DFT results

r²SCAN+rVV10 run on W6Ni7(10-11) [R-3m, no. 166], 4.0 Å thick film finished: surface energy = 3.56 J/m²